Q: What does RPBE at r2SCAN's lattice give for Be on Al's site next to Te on As's site in zinc-blende AlAs in F-43m (charge 0, C3v symmetry, local vibrational mode: the only one, 2-fold degenerate)?
A: The vibrational wavenumber in the harmonic approximation using a cell with 64 sites and a single k point is 515 1/cm.